First-principles data

Al2Au2Na (space group P4/nmm); r²SCAN; net magnetic moment μ 0.00 μB/atom